Simulation summary

According to r2SCANh, Sc2InS4 (No. 12) has an atomic volume of 22.6 Å3/atom.
At the HSE06 hybrid DFT level, BaAl2Te2Se2 (No. 66) shows a calculated bandgap energy of 2.90 eV.
At the r2SCAN+rVV10 level, La4Bi2Te (No. 122) shows an elongation of the equilibrium crystal shape of 1, a flatness of the equilibrium crystal shape of 1.03, a dominant facet family's share of the equilibrium crystal shape (ECS) area of 16 %, an area-averaged γ of the equilibrium crystal shape (ECS) of 0.95 J m⁻², a formation energy of a 5-nanometer particle of -1.026 eV atom⁻¹ and a sphericity of the Wulff shape of 0.98.
At the r2SCAN meta-GGA level, TiWP2 (No. 44) shows a ΔHf of -0.88 eV atom⁻¹.
At the the study of a defect (r2SCAN, against HSE06's band edges) level, interstitial Ni in La3YO6 (R-3) shows a formation energy of the defect with the Fermi level at mid-gap, under growth conditions that favour it of 1.92 eV and an E_f(Ni_i) at EF = E_VBM + Eg/2 with μ_Ni at its elemental value of 1.92 eV.
According to r2SCAN meta-GGA, CaAu (No. 63) has an atomic volume of 25.2 Å3/atom.
At the r2SCAN+rVV10 level, the (100) surface plane of ScV3O9 (No. 15) shows an E_vac − E_VBM (semilocal DFT) of 8.31 eV and a semilocal electron affinity χ = E_vac − EC of 5.33 eV.
At the r2SCAN+rVV10 level, the F interstitial in ordered MgTe0.75S0.25 (No. 25) (remark: may include the filling of a band) shows an Eb of one added F atom of 3.59 eV.